Calculated properties

methylated a-SiO2 (SiOCH model) with 2.8 Si-CH3 and 1.4 OH per nm², reaction O-H* + Ru(tmm)(CO)3 → O-Ru(CO)3(tmm·H)* (Ru(tmm)(CO)3 = tricarbonyl(trimethylenemethane)ruthenium) at a full inhibitor layer of butyltrihydroxysilane (bound by Si(nBu)(OH)3 → SiC4H11O3* + H*; 2.8 per nm²), less one molecule per cell,, 1.45 nm² supercell, gas pressure 10 Pa by transition-state theory on ωB97M-V//r²SCAN+rVV10 (remark: not checked against measurements; a higher saddle may lie on the way; a surface atom is drawn up, over an unknown barrier; an unconfirmed saddle; one patch of a glass that a learned potential made; the product can fall back, so it assumes a further step that takes 1 s; the slab may have a lower form; with estimated vibrations) -> log10(r_net / s⁻¹) per site at 150 °C, competing reactions neglected -14.3, log10(r_net / s⁻¹) per site at 250 °C, competing reactions neglected -11.9, log10(r_net / s⁻¹) per site at 350 °C, competing reactions neglected -11.8
Σ29 (520)[001] symmetric tilt grain boundary in CsCl-type RuAl by LDA + Landauer transport (remark: the same calculation in r2SCAN missed its lab check on pure metals' clean boundaries; a lower structure may exist; its magnetic state is unsure) -> RA 2.11 fΩ m², electron reflection coefficient R (mean) 73.7 %, areal Landauer conductance 0.3486 ×10¹⁵ S/m²
amorphous Si28B6P4O75 (BPSG, 3 B : 2 P : 14 Si), reaction B-O + H2 → B-H + H-O of one molecule with one B-O bond, for cleavage of an individual 1.35 Å B–O bond chosen for a low-lying transition state, target B bearing 3 O, departing O shared by 1 B and 1 Si, bridging angle 134° by PBE0-D3(BJ) on r²SCAN+rVV10 geometries (remark: the glass is a bond-switching model) -> theoretical band gap at Γ of the host cell before the molecule is added 7.73 eV, theoretical Γ-point electronic gap of the cell in the initial state (molecule in place, not yet reacted) 7.77 eV
bare Al(111) slab, surface Al atom (bonded to 6 Al, and to Cl and Mo of the adsorbate; 0.3 Å above the adsorbate-free surface's top heavy atom) beside the adsorbed product of the step MoCl5 → MoCl4* + Cl*, adsorbate coverage of 0.91 per nm² by PBEsol ΔSCF on r²SCAN+rVV10 geometries (remark: its lab check passed, but had no case like this; the product may have lower forms) -> Al 2p3/2 core-level binding energy (CLBE, Fermi-level reference, aligned to one measured peak) 73.18 eV, Al 2p3/2 binding energy shift relative to the substrate peak 0.54 eV
the reaction cyclo[C(CHC)CHCHCHCHCH]* → cyclo[C(CC)CHCHCHCHCH]* + H* on Ru(10-15) by harmonic transition-state theory on r²SCAN+rVV10//rev-vdW-DF2 (remark: the same calculation in rev-vdW-DF2 missed its lab check on barriers) -> log10(k_1/s⁻¹), forward step, T = 200 °C 7.0, log10(k_1/s⁻¹), forward step, T = 300 °C 8.1, log10(k_1/s⁻¹), forward step, T = 400 °C 8.9, base-10 logarithm of the per-site reverse rate constant in s⁻¹ at 300 °C and unit coverages 6.1
wurtzite AlN with Lu on 33.3% of the cation sites, stress-free, one quasi-random Al32Lu16N48 cell, single domain by DFT-HSE06 (remark: not checked against measurements) -> e33 piezoelectric coefficient 2.17 C m⁻², e31 piezoelectric coefficient -0.74 C m⁻², e15 piezoelectric coefficient -0.31 C m⁻², effective thin-film piezoelectric coefficient e31,f -1.95 C m⁻²
BCl3 on H-terminated Si(111), all top-layer Si dangling bonds capped by H, molecularly adsorbed at 0.87 per nm² by RPA@PBEsol//r²SCAN+rVV10 (remark: not checked against measurements) -> E_ads (negative for stable adsorption) -0.21 eV
Ta(NtBu)(NEt2)3 adsorbed on hydroxylated monoclinic HfO2(-111), with 2.3 terminal OH, 2.3 bridging OH and 2.3 H2O per nm², molecularly adsorbed at 0.57 per nm² by r²SCAN+rVV10 (remark: not checked against measurements) -> E_ads (negative for stable adsorption) -1.35 eV